tetragonal HoPt2Ge2 in P4/nmm, No. 129; PBE; heat of formation -0.84 eV/atom
triclinic Ni9Ga in P-1, No. 2; PBE; heat of formation -0.10 eV/atom
hexagonal zirconium oxysulfide (ZrOS) in P63mc, No. 186; PBE; heat of formation -2.34 eV/atom
hexagonal CsAg2H3 in P6/mmm, No. 191; r2SCAN; heat of formation 0.03 eV/atom
orthorhombic Ca4NiO5 in Immm, No. 71; r2SCAN+U; heat of formation -2.81 eV/atom
monoclinic tin(IV) selenite (Sn(SeO3)2) in P21/c, No. 14; r2SCAN; heat of formation -1.14 eV/atom
LiMgCu in I4mm; r2SCAN; heat of formation 0.00 eV/atom
La9Ni2Sb8 in P31m; r2SCAN; heat of formation -1.24 eV/atom